PBEsol predicts that CdCr2O4 (Fd-3m) (on the lattice of CoCr2O4) (remark: doubtful) has a largest atomic spin magnetic moment of 2.307 μ_B.
PBE+D3(BJ) predicts that NiBrI (No. 160) (+3% (0001) biaxial strain, out-of-plane dimension fixed) has a largest atomic spin magnetic moment of 1.278 μ_B, an elastic strain energy of 13.50 meV per atom and a mean in-plane stress (negative in compression) of 2.740 GPa.